Computed values

| Crystal | Space group | Functional | Magnetic moment [μ_B/atom] |
|---|---|---|---|
| CsUAuS3 | Cmcm | DFT (PBEsol) | 0.3 |
| ScTi2FeO6 | R3 | MS0 | 0.5 |